Calculated properties

When BeCl2 (Ibam) is measured, the formation enthalpy is -490.8 kJ/mol (orthorhombic, 298 K). With DFT (LDA), we obtain for alpha-BeCl2 (space group Ibam) a formation enthalpy of -1.6 eV/atom.
Calculations on hexagonal terbium indate (space group P63cm) with revTPSS yield a formation enthalpy of -2.6 eV/atom.